First-principles data

Calculations on tetragonal Mg2Pt9In (space group P4/mmm) with r2SCAN yield a field gradient Vzz (Mg) of -0.04 ×10²¹ V/m², a field gradient Vzz (In) of 1.36 ×10²¹ V/m², a field gradient's asymmetry (In) of 0.00, a quadrupole coupling size (In) of 25.3 MHz and a highest NQR line (In) of 4.22 MHz.

With r2SCAN, we obtain for tetragonal La3Ga2Ge3 (space group I4cm) a permittivity at 633 nm (ε1) of 4.6 and a permittivity at 633 nm (ε2) of 19.

With r2SCAN, we obtain for orthorhombic Ca2Si3 (space group Cmcm) a density of 2.51 g/cm³.

Calculations on Pb2PtF8 (space group C2/m) with r2SCAN + spin-orbit coupling yield a r2SCAN gap with the coupling of 2.04 eV.